DFT results

Calculations on Li2Cu2O(SO4)2 [P42] with DFT-r2SCAN yield a rms displacement along one axis at 298 K (Li) of 0.146 Å, a rms displacement along one axis at 298 K (Cu) of 0.091 Å, a rms displacement along one axis at 298 K (S) of 0.088 Å and a rms displacement along one axis at 298 K (O) of 0.121 Å.

With r2SCAN+rVV10 shifted to the HSE06 gap, we obtain for Ag2Cl5Na [Cmcm] a refractive index at 589 nm of 1.50.

With HSE06 with spin–orbit coupling, we obtain for electrons in the conduction band of MoSe2Te4W2 [P3m1] a highest power factor over relaxation time (300 K) of 4.7 ×10¹⁰ W/(m K² s) and a highest power factor over relaxation time (600 K) of 9.8 ×10¹⁰ W/(m K² s).

Calculations on GeNi2Pt6 [C2/m] with r2SCAN with spin–orbit coupling yield an orbital moments (spins along [104], Ni) of 0.019 μB and an orbital moments (spins along b, Ni) of 0.020 μB.

With HSE06 with spin–orbit coupling, we obtain for p-type transport in Cu2F8Sr [I422] (remark: The holes are so heavy that they may hop rather than move in bands, which the calculation assumes) a Seebeck coefficient at 900 K (doping 1e+18 per cm³) of 887 μV/K, a Seebeck coefficient at 900 K (doping 1e+19 per cm³) of 689 μV/K, a Seebeck coefficient at 900 K (doping 1e+20 per cm³) of 490 μV/K and a Seebeck coefficient at 900 K (doping 1e+21 per cm³) of 292 μV/K.

Calculations on Nb on Sn's site in α-PbO2-type SnO2 [Pbcn] (in the growth that favours it most) with r2SCAN with HSE06 band edges (remark: further charges may be stable) yield a formation energy with Fermi level in mid gap of -1.60 eV.

With r2SCAN+rVV10, we obtain for trigonal Tm2O2S(0001) covered by rhombohedral Ga3PO7(11-20) an interface dipole of 0.34 eV.

With DFT-r2SCAN, we obtain for In4IrSr [Cmcm] a quadrupole coupling size (Ir) of 117 MHz and a highest NQR line (Ir) of 66.2 MHz.

Calculations on Cu2MoTe4 [I-42m] with HSE06 with spin–orbit coupling yield a undoped Seebeck coefficient (600 K) of 271 μV/K and a undoped Seebeck coefficient (900 K) of 203 μV/K.

Calculations on GaS5Sr2Ti [Cmc21] with r2SCAN shifted to the HSE06 gap yield a calculated onset above band gap of 0.39 eV and an onset of direct absorption at 10 per μm of 4.32 eV.

Calculations on PtRh5Te12 [C2/m] with r2SCAN+rVV10 yield a field gradient Vzz (Pt) of 4.61 ×10²¹ V/m² and a field gradient's asymmetry (Pt) of 0.03.

With DFT-r2SCAN, we obtain for Sc6NiRu [I4/mmm] a Curie temperature of 284 K, a mean field temperature of 505 K and a Curie Weiss temperature of 492 K.

Calculations on Al2Ir2MgMnTi2 [P-4m2] with DFT-r2SCAN yield a slowest magnon speed of 18 km/s.

Calculations on H6MnNa3 [Fm-3m] with DFT-r2SCAN yield a magnetisation of 0.22 T.

Calculations on amorphous Sb24S59Te17 with DFT-r2SCAN yield a static dielectric constant of 14.975.

Calculations on orthorhombic ilvaite (CaFe3HO9Si2) with r2SCAN+U shifted to the HSE06 gap yield a refractive index at 589 nm of 1.38. As measured, it has a refractive index of 1.87 (ilvaite, at 589 nm, middle principal value).

With DD-RSH-CAM, we obtain for the point defect v_S in Cu2HgSSe3Si [Cm] a transition level above valence band (+2/0) of 0.39 eV, a transition level below conduction band (+2/0) of 1.06 eV, a transition level above valence band (0/-1) of 1.32 eV and a transition level below conduction band (0/-1) of 0.12 eV.

Calculations on the point defect F_O in Ba4O3 [P-43m] (Δμ at the growth limit of lowest defect ΔH_f) with r2SCAN+rVV10 with HSE06 band edges yield a formation energy with Fermi level at valence band top (charge +1) of -0.01 eV, a formation energy with Fermi level at valence band top (charge 0) of 0.28 eV and a formation energy with Fermi level at valence band top (charge -2) of 1.29 eV.

Calculations on RuSb2U [P4/nmm] with DFT-r2SCAN yield a colour CIELAB (a*) of 2.

Calculations on Cr3IrNb2 [P63/mmc] with r2SCAN with spin–orbit coupling yield a magnetic anisotropy constant of 2.13 MJ/m³ and a magnetic anisotropy energy of 0.39 meV per magnetic atom.

With DFT-r2SCAN, we obtain for In2IrRh [Pmmm] a field gradient's asymmetry (Rh) of 0.21, a field gradient Vzz (Ir) of 9.79 ×10²¹ V/m², a field gradient's asymmetry (Ir) of 0.02, a quadrupole coupling size (Ir) of 193 MHz and a highest NQR line (Ir) of 96.6 MHz.

With DFT-r2SCAN, we obtain for the 193Ir Mössbauer spectrum of Sc2CoIr [P4/mmm] a quadrupole splitting (Ir) of -0.08 mm/s, a field gradient Vzz (Ir) of -0.49 ×10²¹ V/m² and a field gradient's asymmetry (Ir) of 0.00.

With DFT-r2SCAN, we obtain for recoil-free γ-ray resonance absorption by iridium-193 in IrRu4Sc5 [P4/mmm] a quadrupole splitting (Ir) of -0.30 mm/s, a field gradient Vzz (Ir) of -1.96 ×10²¹ V/m² and a field gradient's asymmetry (Ir) of 0.00.

Calculations on LaPt2Sb2 [P4/nmm] with DFT-r2SCAN yield a field gradient Vzz (La) of -0.13 ×10²¹ V/m², a quadrupole coupling size (La) of 0.642 MHz and a highest NQR line (La) of 0.138 MHz.

Calculations on Mo(110) on top of α-cristobalite-type SiO2(111) with r2SCAN+rVV10 (remark: this method failed a lab check: a work of adhesion's change between two substrates) yield a work of separation of 0.76 J/m², a work of adhesion (at most twice the metal's surface energy) of 0.76 J/m² and a contact angle of 141 degrees.

Calculations on the point defect La_Ba in Ba3N8O6P6 [P-3] (Wyckoff 1a, (x, y, z) = (0, 0, 0), μ_i fixed by the compound's decomposition products) with r2SCAN with HSE06 band edges (remark: further charges may be stable) yield a formation energy with Fermi level in mid gap of 1.47 eV.

Calculations on Ge2MgPt4 [P42/mnm] with DFT-r2SCAN yield a field gradient Vzz (Pt) of -10.4 ×10²¹ V/m² and a field gradient's asymmetry (Pt) of 0.15.

Calculations on CrRh2Zn [P4/mmm] with DFT-r2SCAN yield a Curie Weiss temperature of -291 K.

Calculations on Se5TeTl4 [I4/m] with r2SCAN+rVV10 yield an energy above hull of 41 meV/atom.

Calculations on recoil-free γ-ray resonance absorption by iridium-193 in Ir2Sc5 [C2/c] with DFT-r2SCAN yield a quadrupole splitting (Ir) of 3.53 mm/s, a field gradient Vzz (Ir) of 21.4 ×10²¹ V/m² and a field gradient's asymmetry (Ir) of 0.66.

Calculations on recoil-free γ-ray resonance absorption by gold-197 in AuSTe2 [P-1] with r2SCAN+rVV10 yield a quadrupole splitting (Au) of -2.74 mm/s, a field gradient Vzz (Au) of -24.2 ×10²¹ V/m² and a field gradient's asymmetry (Au) of 0.65.

Calculations on BaF6Hg [R-3m] with DFT-r2SCAN yield a quadrupole coupling size (Hg) of 75.2 MHz and a highest NQR line (Hg) of 37.6 MHz.